Computed values

r2SCAN+rVV10 predicts that a (0 0 1)-oriented LiZn₂InS₄ surface (I-42m) has a surface formation energy of 0.86 J m⁻². Boltzmann equation in r2SCAN+U predicts that Mn2TiO4 (P4322) (remark: without scattering by spins) has a r2SCAN+U Boltzmann-transport phonon thermal conductivity anisotropy factor (highest/lowest direction) at room temperature of 1.05, a κ_lat along the lowest-conductivity axis (T = 300 K, BTE, r²SCAN+U) of 6.90 W/mK and a mean phonon thermal conductivity κ_ph at room temperature calculated using r2SCAN with a Hubbard U correction of 7.03 W/mK. HSEsol predicts that CuHg₂AlS₄ (I-4) has a calculated min. direct gap of 1.38 eV, a calculated E_gap with SO coupling of 1.37 eV, a crystallographic density D_x of 6.06 g/cc and a formation energy with respect to competing phases of 5 meV/atom. DFT-r2SCAN gives EuRuB4 (Pbam) a net magnetic moment μ of 1.04 Bohr magnetons per atom. DFT-r2SCAN gives alpha-gallium sesquioxide a κ_ph,a (300 K, r2SCAN BTE) of 14.13 W/mK, a lattice thermal cond. κ_latt ∥ b (T = 300 K, r2SCAN, Boltzmann eq.) of 14.13 W/mK, a r2SCAN BTE lattice thermal conductivity along c at room temperature of 16.86 W/mK, a phonon mean free path at 50% cumulative lattice thermal conductivity at room temperature (BTE, r2SCAN) of 56.7 nm, a directionally averaged lattice thermal conductivity κ_l at room temperature for a monoisotopic composition (Peierls–Boltzmann equation, r2SCAN) of 15.16 W/mK and a 4-phonon to total scattering rate ratio for heat-carrying modes (phonon BTE, r2SCAN, 300 K) of 5.1 %. In experiments on Ga2O3 (β, C2/m), the thermal conductivity is 0.2 W/(cm K). DFT-r2SCAN predicts that ZrTi₂Fe₉ (R-3m) has a net magnetic moment μ of 1.46 Bohr magnetons per atom. DFT-r2SCAN predicts that cobalt phosphoselenide (CoPSe) (Pbca) (temperature: 600, carriers: holes, doping: 19) has a relative contribution of polar optical phonons to hole scattering in the pure crystal at 600 K of 73 %, an inverse hole lifetime due to polar phonons in the impurity-free crystal at 600 K of 26.9 per ps, a hole conductivity σ_p from AMSET (10¹⁹ holes/cm³, 600 K) of 65 S/cm, a hole deformation potential of 1.9 eV and a high-frequency dielectric constant ε_∞ used in the AMSET calculation of 18.6. G0W0@r2SCAN predicts that Sr₄Se₃ (R-3m) has a quasiparticle band narrowing at the Fermi energy (G₀W₀ on top of r²SCAN) of -9 %, a width of the occupied bands in r²SCAN-based single-shot GW of 1.96 eV and a quasiparticle residue Z_F at the Fermi surface in G₀W₀ starting from r2SCAN of 0.62.